Calculated properties

| crystal | space group | method | remark | energy relative to the composition-weighted average of MgCu2O3 and MgCo2O3 in their Pmmn forms [meV/atom] |
|---|---|---|---|---|
| Cu3CoMg2O6 | Pm, no. 6 | PET-OMat-S (machine-learned potential) | doubtful: the cell and its end members may not have kept one structure | 20.69 |